Computed values

## Cs3Au3Bi2 (space group R-3m), temperature: 300, doping: 20
a constant relaxation time in r2SCAN with spin-orbit coupling results
S (n-type, 10²⁰ cm⁻³, 300 K, constant τ): -115 uV/K
Seebeck coefficient at 300 K and a hole concentration of 10²⁰ cm⁻³ in the constant relaxation time approximation: 218 uV/K